First-principles data

DFT-PBEsol gives PbHfO2S (P4/mmm) a lowest optical phonon at the zone centre (negative if imaginary) of -99.12 cm⁻¹.
DFT (LDA) gives ordered ZnCl1.5Br0.5 (P3m1) a bulk modulus of 35 GPa.
DFT-PBEsol predicts that Ag3Cu3Sn2 (Pmm2) (+1.5% biaxial strain in the (001) plane) has a volume of 16.3 Å³ per atom.
DFT-PBE gives Li3Te4VO12 (P1) an energy of formation of -1.52 eV per atom.
DFT-PBE predicts that NiMo2TiSi4 (Pm) (-1% uniaxial strain along [100]) has a density of states within about 0.2 eV of the Fermi level of 0.493 states/eV per atom, an energy relative to the unstrained cell of 1.109 meV/atom and a uniaxial stress, positive in tension of -2.409 GPa.
PBE+U gives V2SnLiF9 (C2/c) an energy of formation of -3.04 eV per atom.
optB88-vdW gives ordered HfS0.25Se1.75 (P3m1) (+2% biaxial strain in the (0001) plane, other dimensions held) a mean in-plane stress, positive in tension of 2.687 GPa.
DFT-PBEsol gives SnGeTi2O8 (Pmmm) (+1.6% uniaxial strain along [001]) a hole mass (harmonic mean over directions) of 1.686 m_e, an energy relative to the unstrained cell of 3.270 meV/atom and a uniaxial stress, positive in tension of 6.046 GPa.